## WMo3Se8 (space group Pmm2), +1.5% biaxial strain in the (010) plane
optB88-vdW results
conduction-band effective mass: 0.80 m₀

## ScNbO4 (space group Cmmm)
PBE results
conduction-band effective mass: 0.87 m₀

## rocksalt lithium chloride, (110)-plane biaxial strain: +2.4%
PBEsol results
conduction-band effective mass: 0.46 m₀

## Sc2InAlO6 (space group P-6m2)
LDA results
conduction-band effective mass: 0.57 m₀

## γ-silicon nitride (space group Fd-3m)
r2SCAN results
conduction-band effective mass: 0.38 m₀
experimental value: Si3N4 (amorphous): electron mass 0.5 m_e (film, approximate value)

## PbCaHf2O6 (space group P4/mmm)
r2SCAN results
conduction-band effective mass: 0.63 m₀

## zirconium germanate (space group I-4m2)
PBE results
conduction-band effective mass: 0.63 m₀

## Pb2HfZrO6 (space group P4/mmm)
PBEsol results
remark: doubtful
conduction-band effective mass: 0.27 m₀

## Sn2Pt2S7Se (space group Cm), +1.5% uniaxial strain parallel to [100]
optB88-vdW results
conduction-band effective mass: 0.55 m₀

## AgH4GaO4 (space group P2/m)
LAK results
conduction-band effective mass: 0.38 m₀

## W2SSe3, sheet, +3% uniaxial strain in its plane, at right angles to a shortest lattice vector, other dimensions held
PBEsol results
conduction-band effective mass: 0.29 m₀

## Tl2CdSnTe4 (space group I-42m), -1.5% uniaxial strain parallel to [110]
PBE results
remark: doubtful
conduction-band effective mass: 0.18 m₀

## Al5PAs4 (space group Cm)
TPSS results
remark: doubtful
conduction-band effective mass: 0.31 m₀

## NaBiO2 (space group P21/m)
PBE results
conduction-band effective mass: 0.45 m₀

## Hg2SnF6 (space group P-31m)
PBE results
conduction-band effective mass: 0.39 m₀

## tantala (space group Cm), shear strain of +0.75% between the [001] and [010] directions
LAK results
conduction-band effective mass: 2.58 m₀